Q: What does r²SCAN+rVV10 give for monoclinic KNaY2Cl8 (P2/m, No. 10)?
A: The mean net atomic charge of K from Bader analysis is 0.85 e, the mean net atomic charge of Na from Bader analysis is 0.89 e, the mean net atomic charge of Y from Bader analysis is 2.20 e and the mean net atomic charge of Cl from Bader analysis is -0.77 e.

Q: What does DFT-r2SCAN give for monoclinic AuInAs2 (P2/m, No. 10)?
A: The mean net atomic charge of Au from Bader analysis is -0.39 e, the mean net atomic charge of In from Bader analysis is 0.70 e and the mean net atomic charge of As from Bader analysis is -0.16 e.

Task: estimate the r²SCAN+rVV10 result for rhombohedral CsTl2ScI6 (R3, No. 146).
Answer: mean net atomic charge of Cs from Bader analysis 0.83 e, mean net atomic charge of Tl from Bader analysis 0.60 e, mean net atomic charge of Sc from Bader analysis 1.82 e and mean net atomic charge of I from Bader analysis -0.64 e

Q: What does r²SCAN+rVV10 give for CaLaSbTe (R3m)?
A: The mean net atomic charge of Ca from Bader analysis is 1.45 e, the mean net atomic charge of La from Bader analysis is 1.65 e, the mean net atomic charge of Sb from Bader analysis is -1.73 e and the mean net atomic charge of Te from Bader analysis is -1.38 e.

Q: What does r²SCAN+U give for BaCo(PO4)2 (R-3)?
A: The mean net atomic charge of Ba from Bader analysis is 1.71 e, the mean net atomic charge of Co from Bader analysis is 1.82 e, the mean net atomic charge of P from Bader analysis is 3.86 e and the mean net atomic charge of O from Bader analysis is -1.41 e.

Task: estimate the r²SCAN+rVV10 result for monoclinic PbInSe2 (Cm, No. 8).
Answer: mean net atomic charge of Pb from Bader analysis 0.85 e, mean net atomic charge of In from Bader analysis 0.86 e and mean net atomic charge of Se from Bader analysis -0.86 e

Task: estimate the DFT-r2SCAN result for monoclinic La2Ru3B5 (C2, No. 5).
Answer: mean net atomic charge of La from Bader analysis 1.51 e, mean net atomic charge of Ru from Bader analysis -0.34 e and mean net atomic charge of B from Bader analysis -0.40 e

Task: estimate the r²SCAN+rVV10 result for triclinic C13H5ClO9Ru3 (P-1, No. 2).
Answer: mean net atomic charge of Ru from Bader analysis 0.81 e, mean net atomic charge of H from Bader analysis 0.06 e, mean net atomic charge of C from Bader analysis 0.65 e, mean net atomic charge of O from Bader analysis -1.19 e and mean net atomic charge of Cl from Bader analysis -0.53 e

Q: What does DFT-r2SCAN give for NbFe4P2 (P42/mnm)?
A: The mean net atomic charge of Nb from Bader analysis is 1.36 e, the mean net atomic charge of Fe from Bader analysis is 0.22 e and the mean net atomic charge of P from Bader analysis is -1.12 e.

Q: What does DFT-r2SCAN give for orthorhombic Fe3Co2Ir (Cmmm, No. 65)?
A: The mean net atomic charge of Fe from Bader analysis is 0.46 e, the mean net atomic charge of Co from Bader analysis is -0.15 e and the mean net atomic charge of Ir from Bader analysis is -1.09 e.

Task: estimate the r²SCAN+U result for trigonal KGaUCl6 (P-31c, No. 163).
Answer: mean net atomic charge of K from Bader analysis 0.89 e, mean net atomic charge of Ga from Bader analysis 0.77 e, mean net atomic charge of U from Bader analysis 2.44 e and mean net atomic charge of Cl from Bader analysis -0.68 e

Q: What does DFT-r2SCAN give for cubic Y3ScO (Pm-3m, No. 221)?
A: The mean net atomic charge of Y from Bader analysis is 0.63 e, the mean net atomic charge of Sc from Bader analysis is -0.29 e and the mean net atomic charge of O from Bader analysis is -1.59 e.

Q: What does DFT-r2SCAN give for orthorhombic La6SnGe2 (Immm, No. 71)?
A: The mean net atomic charge of La from Bader analysis is 0.86 e, the mean net atomic charge of Sn from Bader analysis is -2.02 e and the mean net atomic charge of Ge from Bader analysis is -1.57 e.

Q: What does DFT-r2SCAN give for tetragonal Ta2Ge (I4/mcm, No. 140)?
A: The mean net atomic charge of Ta from Bader analysis is 0.67 e and the mean net atomic charge of Ge from Bader analysis is -1.34 e.

Q: What does r²SCAN+U give for monoclinic V5O12 (C2, No. 5)?
A: The mean net atomic charge of V from Bader analysis is 2.32 e and the mean net atomic charge of O from Bader analysis is -0.96 e.

Task: estimate the r²SCAN+rVV10 result for Sr5As2OSe (Cmc21).
Answer: mean net atomic charge of Sr from Bader analysis 1.43 e, mean net atomic charge of As from Bader analysis -2.05 e, mean net atomic charge of O from Bader analysis -1.52 e and mean net atomic charge of Se from Bader analysis -1.52 e

Task: estimate the DFT-r2SCAN result for Ag3Au4Ge (I4/mmm).
Answer: mean net atomic charge of Ag from Bader analysis 0.23 e, mean net atomic charge of Au from Bader analysis -0.27 e and mean net atomic charge of Ge from Bader analysis 0.39 e

Task: estimate the DFT-r2SCAN result for Bi3MgZn2O8 (P-1).
Answer: mean net atomic charge of Bi from Bader analysis 1.98 e, mean net atomic charge of Mg from Bader analysis 1.76 e, mean net atomic charge of Zn from Bader analysis 1.28 e and mean net atomic charge of O from Bader analysis -1.28 e

Task: estimate the DFT-r2SCAN result for orthorhombic YTi4N6 (Cmcm, No. 63).
Answer: mean net atomic charge of Y from Bader analysis 2.00 e, mean net atomic charge of Ti from Bader analysis 2.01 e and mean net atomic charge of N from Bader analysis -1.67 e

Task: estimate the DFT-r2SCAN result for tetragonal Hf3NbPd2 (P4/mmm, No. 123).
Answer: mean net atomic charge of Hf from Bader analysis 1.20 e, mean net atomic charge of Nb from Bader analysis -0.57 e and mean net atomic charge of Pd from Bader analysis -1.52 e

Task: estimate the r²SCAN+rVV10 result for triclinic AgTa2F12 (P-1, No. 2).
Answer: mean net atomic charge of Ag from Bader analysis 1.37 e, mean net atomic charge of Ta from Bader analysis 3.28 e and mean net atomic charge of F from Bader analysis -0.66 e

Q: What does DFT-r2SCAN give for phenakite-type LiGaSiO4?
A: The mean net atomic charge of Li from Bader analysis is 0.90 e, the mean net atomic charge of Ga from Bader analysis is 2.00 e, the mean net atomic charge of Si from Bader analysis is 3.32 e and the mean net atomic charge of O from Bader analysis is -1.56 e.

Task: estimate the DFT-r2SCAN result for RbMgGaF6 (Imma).
Answer: mean net atomic charge of Rb from Bader analysis 0.94 e, mean net atomic charge of Mg from Bader analysis 1.80 e, mean net atomic charge of Ga from Bader analysis 2.21 e and mean net atomic charge of F from Bader analysis -0.83 e

Task: estimate the DFT-r2SCAN result for tetragonal YTi2Co3 (P4/mmm, No. 123).
Answer: mean net atomic charge of Y from Bader analysis 1.38 e, mean net atomic charge of Ti from Bader analysis 1.32 e and mean net atomic charge of Co from Bader analysis -1.34 e